DFT results

When Mg3Zn3S5Se in P3m1 is calculated with LDA, the hole effective mass (harmonic mean over directions) is 0.419 m0.
We ran PET-OMat-S (machine-learned potential) on GaAlN2 in P3m1 (-1.5% (0001) biaxial strain) and found that its volume per atom is 10.9 A^3/atom.
When Mn2AuZn in P4/mmm is calculated with LDA, the net spin moment is 0.00 μB per atom.
We ran r2SCAN on Pb4SeS3 in Pm-3m and found that its computed lowest direct band-gap energy E_dir is 0.435 eV.